Simulation summary

clean Cu(111), surface Cu atom (bonded to 9 Cu, and to O of the adsorbate; 0.1 Å above the adsorbate-free surface's top heavy atom; one of 2 alike) beside intact adsorbed SiMe2(OMe)2, adsorbed at an areal density of 1.14/nm² | r2SCAN on r2SCAN+rVV10 geometries | initial-state Bader charge of Cu (no core hole): 0.12 e | atoms-in-molecules (AIM) charge on Cu with the core vacancy present and its charge counted: 0.61 e